First-principles data

With scalar-relativistic r2SCAN, we obtain for an isolated pair of neutral Ni and Nb atoms (lowest electronic state found, positive if the Nb end is positive) a dipole moment (1.2 Å apart) of 3.61 D, a dipole moment (1.3 Å apart) of 3.51 D, a dipole moment (1.4 Å apart) of 3.36 D, a dipole moment (1.5 Å apart) of 3.13 D, a dipole moment (1.6 Å apart) of 1.62 D and a dipole moment (1.8 Å apart) of 1.69 D.
With ωB97M-V without VV10//ωB97X-D3(BJ), we obtain for gaseous BMeF2 (name: difluoro(methyl)borane) a dipole moment of 1.67 D.
Calculations on gaseous ReO (name: rhenium monoxide) with ωB97M-V without VV10//ωB97X-D3(BJ) (remark: a ground state's spin is unsure; lacks the spin-orbit correction) yield a dipole moment of 2.70 D.
With PBE0-D3(BJ), we obtain for gaseous MoHCl3(PMe3)2 a dipole moment of 8.08 D, a HOMO energy of -5.76 eV, a computed HOMO-LUMO gap of 3.47 eV, a zero-point energy of 633.0 kJ/mol, a standard entropy at 298 K of 641 J/(mol K) and a harmonic wavenumber of the strongest infrared band of 966 cm-1.
Calculations on gaseous CuCp(vtms) (vtms: vinyltrimethylsilane) with PBE0-D3(BJ) yield a dipole moment of 2.00 D, a HOMO energy of -5.81 eV, a computed HOMO-LUMO gap of 4.96 eV, a zero-point energy of 625.8 kJ/mol, a standard entropy at 298 K of 527 J/(mol K) and a harmonic wavenumber of the strongest infrared band of 869 cm-1.
With scalar-relativistic r2SCAN, we obtain for a single gas-phase pair of neutral Be and Rb atoms (sign convention: + for a positive Rb end, state: lowest found) a dipole moment (1.4 Å apart) of 5.55 D, a dipole moment (1.5 Å apart) of 5.96 D, a dipole moment (1.6 Å apart) of 6.28 D, a dipole moment (1.8 Å apart) of 6.66 D, a dipole moment (2 Å apart) of 7.20 D and a dipole moment (2.2 Å apart) of 7.31 D.
Calculations on gaseous COCl2 (name: carbonyl chloride) with ωB97M-V without VV10//ωB97X-D3(BJ) yield a dipole moment of 1.33 D.
With ωB97M-V without VV10//ωB97X-D3(BJ), we obtain for gaseous Sc(OH) (name: hydroxoscandium) (remark: spin-contaminated) a dipole moment of 0.09 D.
With ωB97X-D3(BJ), we obtain for gaseous Mo(HCOO)(OH)Br2 a dipole moment of 4.07 D.
Calculations on gaseous AsO2H (name: hydridodioxoarsenic) with ωB97M-V without VV10//ωB97X-D3(BJ) yield a dipole moment of 3.20 D.
Calculations on a single gas-phase pair of neutral Ba and Os atoms (sign convention: + for a positive Os end, state: lowest found) with scalar-relativistic r2SCAN yield a dipole moment (1.5 Å apart) of -0.84 D, a dipole moment (1.6 Å apart) of -1.22 D, a dipole moment (1.8 Å apart) of -2.34 D, a dipole moment (2 Å apart) of -6.08 D and a dipole moment (2.2 Å apart) of -6.83 D.
Calculations on a single gas-phase pair of neutral He and Na atoms (sign convention: + for a positive Na end, state: lowest found) with scalar-relativistic r2SCAN yield a dipole moment (0.25 Å apart) of -0.55 D, a dipole moment (0.3 Å apart) of -0.70 D, a dipole moment (0.35 Å apart) of -0.76 D, a dipole moment (0.4 Å apart) of -0.79 D, a dipole moment (0.45 Å apart) of -0.81 D and a dipole moment (0.5 Å apart) of -0.90 D.
With scalar-relativistic r2SCAN, we obtain for a single gas-phase pair of neutral Ta and Re atoms (sign convention: + for a positive Re end, state: lowest found) a dipole moment (0.45 Å apart) of 0.15 D, a dipole moment (0.5 Å apart) of -0.58 D, a dipole moment (0.6 Å apart) of -0.29 D, a dipole moment (0.7 Å apart) of -0.53 D, a dipole moment (0.8 Å apart) of 0.62 D and a dipole moment (0.9 Å apart) of 0.01 D.
Calculations on gaseous SiF4(thf) (name: tetrafluoro(tetrahydrofuran)silicon) with ωB97M-V without VV10//ωB97X-D3(BJ) yield a dipole moment of 5.20 D.
Calculations on gaseous YCl3(AsH3) with PBE0-D3(BJ) yield a dipole moment of 3.92 D, a HOMO energy of -8.72 eV, a computed HOMO-LUMO gap of 7.09 eV, a zero-point energy of 71.3 kJ/mol, a standard entropy at 298 K of 433 J/(mol K) and a harmonic wavenumber of the strongest infrared band of 371 cm-1.
With PBE0-D3(BJ), we obtain for gaseous TeMe(NMe2) a dipole moment of 1.53 D, a HOMO energy of -5.84 eV, a computed HOMO-LUMO gap of 5.13 eV, a zero-point energy of 310.4 kJ/mol, a standard entropy at 298 K of 370 J/(mol K) and a harmonic wavenumber of the strongest infrared band of 2964 cm-1.